Calculated properties

compound & symmetry & system & method & remark & result \\
\hline
Os & P63/mmc & Rh on Os's site at the I2 stacking fault on (0001) & DFT (r2SCAN) & not checked against measurements & E_seg at the site nearest the fault plane, negative for binding -0.254 eV \\
Pd_Co defect 0.9 Å beneath the Co/Si-terminated (100) surface of CoSi & - & - & r2SCAN+rVV10 on rescaled rev-vdW-DF2 geometries & the same calculation in rev-vdW-DF2 missed its lab check on pure metals; the slab may have a lower magnetic state & segregation energy ΔE_seg referenced to a like site 4.3 Å beneath the surface (negative values favour this site) -0.70 eV \\
ZnS & F-43m & Mg on Zn's site at the intrinsic stacking fault on (111), charge 0 & DFT (r2SCAN) & not checked against measurements & E_seg at the site nearest the fault plane, negative for binding -0.025 eV; change in fault energy per 1% of sites, estimated for a dilute random solid solution -0.5 mJ/m² \\
GaP & F-43m & C replacing Ga at the coherent twin interface with (111) twin plane, a rotation twin, charge +1 & PBEsol on rescaled r2SCAN geometries (VASP) & not checked against measurements; uncertain by about 0.005 eV from the potential step across the fault & dopant segregation energy at the site closest to the fault plane, taken from the side of the polar fault with the lower dopant energy, negative values meaning segregation is favored 0.037 eV; dopant segregation energy at the most favorable site near the fault, taken from the side of the polar fault with the lower dopant energy, negative values meaning segregation is favored -0.035 eV \\
CdSe & P63mc & In replacing Cd at the I2 fault, (0001) plane,, charge +1 & r2SCAN (VASP) & not checked against measurements; uncertain by about 0.01 eV from the potential step across the fault & dopant segregation energy at the site closest to the fault plane, taken from the side of the polar fault with the lower dopant energy, negative values meaning segregation is favored 0.026 eV; dopant segregation energy at the most favorable site near the fault, taken from the side of the polar fault with the lower dopant energy, negative values meaning segregation is favored 0.003 eV \\
one sulfur atom incorporated on the silicon sublattice of ScSi at 2.1 Å below the scandium-terminated (010) face & - & axes c < a < b & rev-vdW-DF2 & this method missed its lab check on pure metals; run without spin, though it may be magnetic; reference state: run without spin, though it may be magnetic & segregation energy ΔE_seg referenced to a like site 5.4 Å beneath the surface (negative values favour this site) -0.31 eV \\
substitutional Rh on the Si site 3.1 Å below the Ni-terminated δ-Ni2Si(100) surface & - & axes b < a < c & BEEF-vdW on rescaled rev-vdW-DF2 geometries & the same calculation in rev-vdW-DF2 missed its lab check on pure metals; a whole plane shifted sideways, so it may depend on the slab's size & segregation energy ΔE_seg referenced to a like site 3.5 Å beneath the surface (negative values favour this site) -0.13 eV \\
HfN & Fm-3m & Si dopant at an N lattice site, cation-plane coherent TB on (111), & PBEsol on r2SCAN geometries & not checked against measurements; the reference site may not be converged & E_seg at the site nearest the fault plane, negative for binding -0.399 eV \\
Si & Fd-3m & N on Si's site at the intrinsic stacking fault on (111), charge 0, with its carrier, as in a heavily doped crystal & PBEsol on r2SCAN geometries & not checked against measurements & E_seg at the site nearest the fault plane, negative for binding -0.074 eV \\
Br substituting for one Ti atom in the outermost layer of the Si/Ti-terminated C54-TiSi2(131) surface & - & axes a < b < c, Br relaxes off the site & RPBE on rescaled rev-vdW-DF2 geometries & the same calculation in rev-vdW-DF2 missed its lab check on pure metals; metastable, as the impurity lies lower away from the site; reference state: a host atom moved far off its site; reference state: metastable, as a structure with a displaced host atom lies lower & segregation energy ΔE_seg referenced to a like site 4.6 Å beneath the surface (negative values favour this site) -5.12 eV \\
SiC & P63mc & interstitial Li atom at a (6,2) stacking fault (double Shockley type) on the (0001) plane, 4H polytype, Zhdanov numbers counted towards the Si face, charge +1 & r2SCAN (VASP) & not checked against measurements; the roomier sites of the hexagonal layers at the fault's edges weren't tried; uncertain by about 0.01 eV from the potential step across the fault & ΔE_seg, lowest-energy site close to the fault middle, measured from the energetically favoured side of the polar fault, negative when bound 0.013 eV \\
Ir & Fm-3m & Al replacing Ir at the coherent twin interface with (111) twin plane & RPBE on r2SCAN geometries & not checked against measurements; the reference site may not be converged & E_seg at the near-fault site favoured by r2SCAN but not by this method, negative for binding -0.109 eV \\
Ir_Si defect 2.6 Å beneath the Si/Ti-terminated (0001) surface of Ti5Si3 & - & - & rev-vdW-DF2 & this method missed its lab check on pure metals; not fully relaxed; reference state: run without spin, though it may be magnetic & segregation energy ΔE_seg referenced to a like site 5.1 Å beneath the surface (negative values favour this site) -0.36 eV \\
Zr substituting for one N atom in the first atomic plane of the N-terminated (10-11) surface of TaN in the ε phase & - & Zr relaxes off the site & RPBE on rescaled rev-vdW-DF2 geometries & the same calculation in rev-vdW-DF2 missed its lab check on pure metals; reference state: metastable, as a structure with a displaced host atom lies over 1 eV lower & segregation energy ΔE_seg referenced to a like site 4.8 Å beneath the surface (negative values favour this site) -7.69 eV \\
ZrN & Fm-3m & zirconium monovacancy at a (111) CTB (coherent twin boundary) centered on a cation layer & RPBE on r2SCAN geometries & not checked against measurements; the reference site may not be converged & E_seg at the site nearest the fault plane, negative for binding 0.776 eV; minimum segregation energy among sites near the fault, negative if attractive 0.179 eV \\
Ti & P63/mmc & Be_Ti at the unstable stacking fault along the 1/3[-12-10] slip path on (10-10) & PBEsol on r2SCAN geometries & not checked against measurements & E_seg at the site nearest the fault plane, negative for binding 0.383 eV; minimum segregation energy among sites near the fault, negative if attractive -0.123 eV \\
Re & P63/mmc & Cr replacing Re at the I2 fault, (0001) plane, & RPBE on r2SCAN geometries & not checked against measurements; this method finds another magnetic state & E_seg at the site nearest the fault plane, negative for binding -0.194 eV \\